compound	space group	case	theory	remark	result
Be₂Zn₂TeSe₃	Pm	-	DFT (PBEsol)	-	static dielectric constant 9.4
BaSr₃Mg₂AsP₃	Cm	-	WC	doubtful: it includes the strain energy of another functional's geometry	energy of mixing from BaSr3Mg2As4 and BaSr3Mg2P4 in the Cm structure 0.661 meV/atom
Zn₂Hg₂SSe₃	P3m1	-	DFT (PBEsol)	-	formation energy -0.41 eV per atom
Nb₄Mo₃Pt	Pmmm	(001) in-plane biaxial strain of +3%	MACE-MPA-0 (machine-learned potential)	-	lowest optical phonon at the zone centre (negative if imaginary) 71.18 cm⁻¹